First-principles data

r²SCAN gives an O atom (bonded to 4 Zn; 2.94 Å from the defect) at interstitial H (charge -1; as H on metal; nearest metals Zn at 1.7 Å, Zn at 1.9 Å, Zn at 2.5 Å, Zn at 2.8 Å and Zn at 3.1 Å) in amorphous In-Ga-Zn oxide (In:Ga:Zn = 2:1:3) (remark: not checked against measurements; a learned potential made the glass; usually not the lowest form at this charge; includes a lasting rearrangement of the glass; without the cell's charged background, about 0.2 eV higher per unit of positive charge; with the core hole its sign may differ) an initial-state ΔBE(O 1s) vs. the O mean in the defect-free film of -0.05 eV and an initial-state O 1s core-level shift (CLS) from the same atom's binding energy in the pristine structure of -0.09 eV.
r²SCAN predicts that an O atom (bonded to 1 In and 2 Ga; 3.49 Å from the defect) at an O vacancy (charge 0; the missing O was bonded to 2 In and 2 Ga; nearest metals In at 1.8 Å, Ga at 2.1 Å, Ga at 2.1 Å, In at 2.6 Å and Ga at 3.3 Å) in non-crystalline In-Ga oxide of metal composition In:Ga = 1:2 (remark: not checked against measurements; a learned potential made the glass; with the core hole its sign may differ) has an initial-state ΔBE(O 1s) vs. the O mean in the defect-free film of -0.29 eV and an initial-state O 1s core-level shift (CLS) from the same atom's binding energy in the pristine structure of -0.20 eV.
r²SCAN predicts that an O atom (bonded to 4 In; 3.36 Å from the defect) at interstitial H (charge -1; as H on metal; nearest metals In at 1.8 Å, In at 1.9 Å, In at 3.1 Å, In at 3.3 Å and Ga at 3.4 Å) in non-crystalline In–Ga–Zn oxide with [In]:[Ga]:[Zn] = 3:1:1 (remark: not checked against measurements; a learned potential made the glass; usually not the lowest form at this charge; without the cell's charged background, about 0.2 eV higher per unit of positive charge; with the core hole its sign may differ) has an initial-state ΔBE(O 1s) vs. the O mean in the defect-free film of 0.12 eV and an initial-state O 1s core-level shift (CLS) from the same atom's binding energy in the pristine structure of 0.00 eV.
r²SCAN gives an O atom (bonded to 2 In, 1 Ga and 1 Zn; 3.95 Å from the defect) at an O vacancy (charge +2; the missing O was bonded to 1 In, 1 Ga and 1 Zn; nearest metals Zn at 2.7 Å, Zn at 2.7 Å, Ga at 2.8 Å, In at 3.1 Å and Ga at 3.6 Å) in amorphous In-Ga-Zn oxide (In:Ga:Zn = 2:1:2) (remark: not checked against measurements; a learned potential made the glass; includes a lasting rearrangement of the glass; without the cell's charged background, about 0.2 eV higher per unit of positive charge; with the core hole its sign may differ) an initial-state ΔBE(O 1s) vs. the O mean in the defect-free film of 0.59 eV and an initial-state O 1s core-level shift (CLS) from the same atom's binding energy in the pristine structure of 0.17 eV.
r²SCAN predicts that an O atom (bonded to 4 Zn; 2.95 Å from the defect) at interstitial H (charge -1; as H on metal; nearest metals Zn at 1.7 Å, Zn at 1.8 Å, Zn at 1.9 Å, Zn at 2.6 Å and Zn at 3.3 Å) in non-crystalline Ga-Zn oxide of metal composition Ga:Zn = 1:2 (remark: not checked against measurements; a learned potential made the glass; usually not the lowest form at this charge; without the cell's charged background, about 0.2 eV higher per unit of positive charge; with the core hole its sign may differ) has an initial-state ΔBE(O 1s) vs. the O mean in the defect-free film of -0.17 eV and an initial-state O 1s core-level shift (CLS) from the same atom's binding energy in the pristine structure of 0.00 eV.
r²SCAN gives an O atom (bonded to 1 Ga and 2 Zn; 2.37 Å from the defect) at an O vacancy (charge +2; the missing O was bonded to 2 Ga and 2 Zn; nearest metals Ga at 1.8 Å, Ga at 2.0 Å, Zn at 2.1 Å, Zn at 2.6 Å and Zn at 3.4 Å) in amorphous Ga-Zn oxide (Ga:Zn = 1:1) (remark: not checked against measurements; a learned potential made the glass; without the cell's charged background, about 0.2 eV higher per unit of positive charge; with the core hole its sign may differ) an initial-state ΔBE(O 1s) vs. the O mean in the defect-free film of 0.12 eV and an initial-state O 1s core-level shift (CLS) from the same atom's binding energy in the pristine structure of 0.30 eV.
r²SCAN predicts that an O atom (bonded to 1 Ga and 3 Zn; 3.56 Å from the defect) at interstitial H (charge +1; as a hydroxyl; nearest metals Zn at 2.3 Å, Zn at 2.3 Å, Zn at 2.5 Å, Zn at 2.6 Å and Zn at 2.6 Å) in amorphous Ga-Zn oxide (Ga:Zn = 1:5) (remark: not checked against measurements; a learned potential made the glass; without the cell's charged background, about 0.2 eV higher per unit of positive charge; with the core hole its sign may differ) has an initial-state ΔBE(O 1s) vs. the O mean in the defect-free film of 0.39 eV and an initial-state O 1s core-level shift (CLS) from the same atom's binding energy in the pristine structure of 0.07 eV.
r²SCAN predicts that an O atom (bonded to 2 Ga and 1 Zn; 2.95 Å from the defect) at an O vacancy (charge +2; the missing O was bonded to 3 Ga; nearest metals Ga at 1.9 Å, Ga at 2.8 Å, Ga at 2.9 Å, Ga at 3.1 Å and Ga at 3.6 Å) in non-crystalline Ga-Zn oxide of metal composition Ga:Zn = 5:1 (remark: not checked against measurements; a learned potential made the glass; includes a lasting rearrangement of the glass; without the cell's charged background, about 0.2 eV higher per unit of positive charge; with the core hole its sign may differ) has an initial-state ΔBE(O 1s) vs. the O mean in the defect-free film of -0.27 eV and an initial-state O 1s core-level shift (CLS) from the same atom's binding energy in the pristine structure of 0.23 eV.
r²SCAN gives an O atom (bonded to 3 In and 1 Zn; 3.53 Å from the defect) at an O vacancy holding one H (charge +1; as H on metal; the missing O was bonded to 1 Ga and 3 Zn; nearest metals Ga at 1.8 Å, Zn at 2.1 Å, Zn at 2.4 Å, Zn at 2.5 Å and In at 3.2 Å) in amorphous In-Ga-Zn oxide (In:Ga:Zn = 3:2:1) (remark: not checked against measurements; a learned potential made the glass; without the cell's charged background, about 0.2 eV higher per unit of positive charge; with the core hole its sign may differ) an initial-state ΔBE(O 1s) vs. the O mean in the defect-free film of -0.29 eV and an initial-state O 1s core-level shift (CLS) from the same atom's binding energy in the pristine structure of 0.04 eV.
r²SCAN gives an O atom (bonded to 2 In and 1 Zn; 2.89 Å from the defect) at an O vacancy with one H 3.5 Å away (charge -1; as H on metal; the missing O was bonded to 3 In and 1 Ga; the metals nearest to the vacant site are In at 1.6 Å, In at 1.8 Å, In at 2.2 Å, Zn at 3.5 Å and Ga at 3.6 Å) in am-InGaZnO4 (remark: not checked against measurements; a learned potential made the glass; metals trap two of the electrons, and in HSE06 such forms are almost never as stable as charge +1; without the cell's charged background, about 0.2 eV higher per unit of positive charge; with the core hole its sign may differ) an initial-state ΔBE(O 1s) vs. the O mean in the defect-free film of -0.50 eV and an initial-state O 1s core-level shift (CLS) from the same atom's binding energy in the pristine structure of -0.18 eV.
r²SCAN predicts that an O atom (bonded to 2 In and 1 Zn; to 3 In and 1 Zn without the defect; 3.10 Å from the defect) at an O vacancy (charge +2; the missing O was bonded to 3 In; nearest metals In at 2.3 Å, In at 2.7 Å, In at 2.8 Å, Zn at 2.9 Å and Zn at 3.0 Å) in non-crystalline In-Zn oxide of metal composition In:Zn = 2:1 (remark: not checked against measurements; a learned potential made the glass; includes a lasting rearrangement of the glass; without the cell's charged background, about 0.2 eV higher per unit of positive charge; with the core hole its sign may differ) has an initial-state ΔBE(O 1s) vs. the O mean in the defect-free film of 0.22 eV and an initial-state O 1s core-level shift (CLS) from the same atom's binding energy in the pristine structure of 0.31 eV.
r²SCAN predicts that an O atom (bonded to 1 In and 2 Ga; 2.64 Å from the defect) at interstitial H (charge +1; as a hydroxyl; nearest metals Zn at 2.4 Å, Ga at 2.5 Å, Ga at 2.5 Å, In at 2.7 Å and In at 2.8 Å) in non-crystalline In–Ga–Zn oxide with [In]:[Ga]:[Zn] = 1:4:1 (remark: not checked against measurements; a learned potential made the glass; without the cell's charged background, about 0.2 eV higher per unit of positive charge; with the core hole its sign may differ) has an initial-state ΔBE(O 1s) vs. the O mean in the defect-free film of 0.08 eV and an initial-state O 1s core-level shift (CLS) from the same atom's binding energy in the pristine structure of 0.22 eV.
r²SCAN predicts that an O atom (bonded to 1 In, 1 Ga and 1 Zn; 3.41 Å from the defect) at an O vacancy (charge 0; the missing O was bonded to 2 In and 1 Ga; nearest metals Ga at 1.6 Å, In at 1.8 Å, In at 2.5 Å, In at 3.3 Å and In at 3.5 Å) in non-crystalline In–Ga–Zn oxide with [In]:[Ga]:[Zn] = 4:1:1 (remark: not checked against measurements; a learned potential made the glass; with the core hole its sign may differ) has an initial-state ΔBE(O 1s) vs. the O mean in the defect-free film of -0.12 eV and an initial-state O 1s core-level shift (CLS) from the same atom's binding energy in the pristine structure of 0.23 eV.
r²SCAN predicts that an O atom (bonded to 2 In and 1 Ga; 2.96 Å from the defect) at an O vacancy with one H 2.7 Å away (charge -1; as H on metal; the missing O was bonded to 1 In, 1 Ga and 1 Zn; the metals nearest to the vacant site are Zn at 1.8 Å, In at 1.8 Å, In at 2.8 Å, In at 2.9 Å and Ga at 3.1 Å) in non-crystalline In–Ga–Zn oxide with [In]:[Ga]:[Zn] = 4:2:3 (remark: not checked against measurements; a learned potential made the glass; metals trap two of the electrons, and in HSE06 such forms are almost never as stable as charge +1; without the cell's charged background, about 0.2 eV higher per unit of positive charge; with the core hole its sign may differ) has an initial-state ΔBE(O 1s) vs. the O mean in the defect-free film of 0.02 eV and an initial-state O 1s core-level shift (CLS) from the same atom's binding energy in the pristine structure of -0.04 eV.
r²SCAN predicts that an O atom (bonded to 3 Ga; 3.11 Å from the defect) at interstitial H (charge -1; as H on metal; nearest metals Ga at 1.5 Å, Ga at 2.4 Å, Ga at 3.1 Å, Ga at 3.2 Å and Ga at 3.3 Å) in amorphous Ga2O3 (remark: not checked against measurements; a learned potential made the glass; usually not the lowest form at this charge; without the cell's charged background, about 0.2 eV higher per unit of positive charge; with the core hole its sign may differ) has an initial-state ΔBE(O 1s) vs. the O mean in the defect-free film of 0.07 eV and an initial-state O 1s core-level shift (CLS) from the same atom's binding energy in the pristine structure of -0.07 eV.
r²SCAN predicts that an O atom (bonded to 1 Ga and 2 Zn; 3.93 Å from the defect) at interstitial H (charge +1; as a hydroxyl; nearest metals Ga at 2.4 Å, Zn at 2.5 Å, Ga at 2.7 Å, Zn at 2.8 Å and In at 2.9 Å) in amorphous In-Ga-Zn oxide (In:Ga:Zn = 1:1:2) (remark: not checked against measurements; a learned potential made the glass; without the cell's charged background, about 0.2 eV higher per unit of positive charge; with the core hole its sign may differ) has an initial-state ΔBE(O 1s) vs. the O mean in the defect-free film of -0.18 eV and an initial-state O 1s core-level shift (CLS) from the same atom's binding energy in the pristine structure of 0.05 eV.